Calculated properties

With r2SCAN+rVV10, we obtain for orthorhombic dilead trioxide (001) in Pnma (film 5.9 angstroms in thickness) an electron affinity of 3.9 eV. Calculations on orthorhombic sodium iron trifluoride (100) in Pnma (film 8.5 angstroms in thickness) with DFT-PBEsol yield an electron affinity of 3.8 eV. Calculations on monoclinic Cd4HgS4Te (010) in Cm (film 8.4 angstroms in thickness) with HISS yield an electron affinity of 3.9 eV. Calculations on orthorhombic ordered Mg0.5Hg0.5S (010) in Pmc2_1 (film 21.0 angstroms in thickness) with HSEsol yield an electron affinity of 4.6 eV. With rVV10+SOC, we obtain for a sheet of NpI3 in Cmcm (1 layer) an electron affinity of 4.5 eV. With DFT-HSE06, we obtain for the (100) surface of Li2ZnSiS4 in I-4 (8.3 Å film) an electron affinity of 2.9 eV. With r2SCAN+D3(BJ), we obtain for tetragonal Cs2TlVSe4 (100) in I-42m (film 8.4 angstroms in thickness) an electron affinity of 3.6 eV. With r2SCAN+D3(BJ), we obtain for a sheet of SnGeS2Se2 in Cm (1 layer) (remark: doubtful) an electron affinity of 5.4 eV. Calculations on orthorhombic ordered Hg0.4Zn0.6S (100) in Imm2 (film 7.8 angstroms in thickness) with DFT (LDA) yield an electron affinity of 4.5 eV. With DFT-r2SCAN, we obtain for tetragonal Na2CdTiO4 (100) in I-4 (film 5.1 angstroms in thickness) an electron affinity of 2.4 eV. With DFT-r2SCAN, we obtain for orthorhombic NaCdAs (001) in Pnma (film 12.0 angstroms in thickness) an electron affinity of 3.0 eV. With DFT-r2SCAN, we obtain for rhombohedral Ta2RuNiSi2 (11-20) in R3m (film 8.1 angstroms in thickness) an electron affinity of 4.3 eV.